First-principles data

| Compound | Space group | Case | Theory | Remark | Result |
|---|---|---|---|---|---|
| Al2O3 on Al0.25Ga0.75N(0001) | - | Al atom (bonded to 1 F at 1.69 Å, 2 O at 1.74 to 1.81 Å and 1 N at 1.82 Å; bonded to the added F; 0.7 Å into the amorphous Al2O3 from the interface at the N face (000-1) of Al0.25Ga0.75N) at an O vacancy with added 2 F (charge 0; 1.2 Å into the amorphous Al2O3 from the interface at the N face (000-1) of Al0.25Ga0.75N) in a stack | HSE06 hybrid DFT | one small model of the interface; the glass has partly ordered | ground-state intrinsic atomic orbital charge q_IAO of Al 1.31 e |
| aqueous conversion of [Cd(OH)(H2O)5]⁺ (octahedral, singlet) to [Cd(OH)(H2O)3]⁺ (tetrahedral, singlet) | - | reaction balanced with liquid water | LC-ωPBE-D3(BJ)/SMD//B3LYP-D4 with no outer waters | not checked against measurements | standard Gibbs energy change (ΔG°, 25 °C) 1.0 kJ/mol |
| non-crystalline SiO2 with 4.1 surface OH groups per square nanometer | - | reaction Ru(chd)(CO)3 → Ru(chd)(CO)2* + CO (Ru(chd)(CO)3 = tricarbonyl(1,3-cyclohexadiene)ruthenium), A = 1.45 nm², P = 10 Pa | transition-state theory on ωB97M-V//r2SCAN+rVV10 | not checked against measurements; one patch of a glass that a learned potential made; the slab has a lower form; with estimated vibrations | Arrhenius desorption energy E_des of the gaseous product, T = 250 °C 0.09 eV; log10 of the desorption rate constant of the gaseous product in s⁻¹ at 250 °C 12.6 |
| dissociation step *HCOOH → *HCO + *OH on F/Ir(111) with 11.6 F atoms per nm² already on the surface | - | periodic surface cell of 1.03 square nanometres | harmonic transition-state theory on r2SCAN+rVV10//rev-vdW-DF2 | the same calculation in rev-vdW-DF2 missed its lab check on clean surfaces' barriers; any barrier to entering the layer is left out | log10 of the probability of reaction per impinging gas molecule at 300 °C, provided the layer does not block it 0.0 |
| substrate-free HfO2 film 6 cation layers thick, cut parallel to the (001) plane of the tetragonal P42/nmc crystal | - | Miller indices referred to a 3.6 × 3.6 × 5.2 Å cell, 1 H2O adsorbed per 25 Å² surface cell on each side | LDA on r2SCAN+rVV10 geometries | not checked against measurements; the film left that phase as it relaxed, and what it became depends on the search; sensitive to the arrangement of H | magnitude of the vacuum-level offset between the two faces 0.00 eV |
| gas-phase reaction MoCp2H2 + NH3 → MoCp2H(NH2) + H2 | - | - | transition-state theory on ωB97M-V//PBE0-D3(BJ) | not checked against measurements; the barrier from the reactants' complex may be much higher | log10 of the pseudo-first-order rate constant in s⁻¹ at 100 Pa of co-reactant and 200 °C -27.8; log10 of the pseudo-first-order rate constant in s⁻¹ at 100 Pa of co-reactant and 300 °C -22.3; log10 of the pseudo-first-order rate constant in s⁻¹ at 100 Pa of co-reactant and 400 °C -18.5 |
| dissociative ionization of gas-phase IrF2Cl by electron impact to give IrFCl⁺ + F + 2e⁻ | - | - | CCSD(T)//ωB97X-D3(BJ) | not checked against measurements | thermochemical reaction threshold ΔE(0 K) 13.46 eV |
| the gas-phase dissociative electron attachment e⁻ + AlCl2(Me-amd) → AlCl2 + Me-amd⁻ | - | Me-amd: N,N'-dimethylacetamidinato | ωB97M-V//ωB97X-D3(BJ) | not checked against measurements | thermochemical reaction threshold ΔE(0 K) 3.69 eV |
| cubic C | No. 227 | Mg_C, defect charge +1, spin moment 3 μB, concentration 1·10²⁰ cm⁻³, neglecting scattering by free electrons and holes | HSE06 (partly with r2SCAN force constants) + T-matrix and Boltzmann transport | the same calculation in r2SCAN missed its lab check on dopants that give free carriers; leaves out scattering by the defect's spin or reorientation; from a small supercell, whose images affect the defect strongly | lattice thermal conductivity κL at 300 K in the mass-only approximation for defect scattering 1380 W m-1 K-1; lattice thermal conductivity at 300 K with defect scattering from force-constant changes only 714 W m-1 K-1 |
| the reactant complex of the gas-phase oxidative addition RhCl(PF3) + CH4 → RhH(CH3)Cl(PF3) | - | triplet | ωB97M-V//ωB97X-D3(BJ) | not checked against measurements; a structure keeps a stray imaginary mode | enthalpy minus the summed enthalpies of the isolated reactants, all at 298 K -12.5 kJ/mol |
| O⁻ + ReF2⁺ ion-pair channel of gas-phase ReOF2 under electron impact | - | - | CCSD(T)//ωB97X-D3(BJ) | not checked against measurements; some of this molecule's thresholds have a large triples correction | thermochemical reaction threshold ΔE(0 K) 14.57 eV |
| zinc- and vanadium-codoped wurtzite AlN, with 16.7% and 8.33% of cation sites occupied, respectively | - | unstressed, disorder represented by a single Al36Zn8V4N48 quasirandom cell | r2SCAN+rVV10 | the gap is narrow, which makes responses unsure | mean in-plane Born effective charge of Al (plane normal to c) 2.66 e; average Born effective charge of Al along the c axis 2.80 e; mean in-plane Born effective charge of Zn (plane normal to c) 1.80 e; average Born effective charge of Zn along the c axis 2.03 e; mean in-plane Born effective charge of V (plane normal to c) 3.10 e; average Born effective charge of V along the c axis 3.74 e |
| reaction [Co(C2H7NO)(H2O)4]²⁺ ⇌ [Co(C2H7NO)(OH)(H2O)3]⁺ + H⁺ in aqueous solution | - | ligand, in any protonation state: ethanolamine | ωB97M-V/SMD//B3LYP-D4 with no outer waters and a literature proton hydration energy | this method missed its lab check; the method's mean absolute error on like measurements is 4.1 log units | acid dissociation constant (pKa) at 25 °C 8.5; standard-state reaction Gibbs free energy (25 °C) 48.7 kJ/mol |
| cubic Sc2O3 | Ia-3 | Cr on Sc's site, on the 8a site with 6 O neighbours at a mean 2.12 Å | HSE06 hybrid DFT | this method missed its lab check | most positive stable charge state 2 e; lowest stable charge state q -1 e |
| parallel bilayer of PtSe2 on HfS2 midway between AbC AbC and AbC BcA stacking | - | bottom-up stacking notation, uppercase anions, strained into a commensurate 1×1 cell | optB86b-vdW | not checked against measurements; sensitive to the choice of valence shells | interlayer sliding energy measured from the AbC AbC registry 24.48 meV per unit cell; vdW gap d_vdW (atomic plane to atomic plane) 3.127 angstrom |
| gaseous AlCl(NH3) | - | name: amminechloroaluminium | r2SCAN-D4//ωB97X-D3(BJ) | not checked against measurements | vertical IP 7.44 eV; IE_ad 6.98 eV |